Simulation summary

The (001) surface of NaSr2Nb2O7 (I4/mmm) was studied in r²SCAN, where its work function equals 1.02 eV.
Within r²SCAN, the (110) face of CuHg2InS4 (Pmn2_1, no. 31) is found to have a surface energy of 0.23 J/m2.
Within r²SCAN, the sulfur interstitial (S_i) in Ti5Si2Sb (I4/mcm, no. 140) is found to have a binding energy of one added S atom of 1.27 eV, a volume that one added S atom takes up of 16.7 Å³ and a change of the cell's net moment with one S atom added of 0.14 μB.
Within r²SCAN+rVV10, KTl4Se2I (I4/mcm) is found to have an energy of formation of -0.72 eV/atom.
Zn8Ga16Ge7N32Te (I-42m, no. 121) (non-spin-polarized) was studied in r²SCANh, where its volume equals 11.5 Å³/atom.
Within r²SCAN, HfSe (Fm-3m, no. 225) (non-spin-polarized) is found to have an energy of formation of -0.80 eV/atom.
SrLa2Ta2N6 (I4/mmm, no. 139) was studied in the study of doping limits (r²SCAN, against HSE06's band edges), where its n-type doping limit below the conduction-band bottom equals 0.124 eV and its p-type doping limit above the valence-band top equals 1.09 eV.
PrAl2Si2 (P-3m1, no. 164) was studied in GGA-PBEsol (remark: 4f moments left out), where its net moment equals 0.00 μB/atom.
Y2Ni12As7 (P-6, no. 174) was studied in r²SCAN, where its bulk modulus equals 159 GPa.
Ca5Zn6 (Cmmm, no. 65) was studied in r²SCAN, where its energy of formation equals -0.26 eV/atom.
γ-MnP4 was studied in the study of doping limits (r²SCAN, against HSE06's band edges), where its n-type doping limit below the conduction-band bottom equals -0.32 eV, its p-type doping limit above the valence-band top equals -0.48 eV and its lower doping limit equals -0.48 eV.
Within r²SCAN, BaPd2Se4 (P2_1/m, no. 11) is found to have a calculated least direct gap of 0.83 eV.